First-principles data

Crystal, Symmetry, Case, Method, Lowest zone-centre optic mode frequency (negative when imaginary) [cm-1]
SnGe2SiO8, No. 47, -, MACE-MPA-0 (machine-learned potential), 111.6
CdI2-type platinum diselenide, -, external pressure of 1 GPa, LDA, 165.3
Na2NiO2, No. 71, +2% strain applied along the [100] axis, r2SCAN, 149.2
full-Heusler MnCo2Ge, -, -, PBEsol, 224.1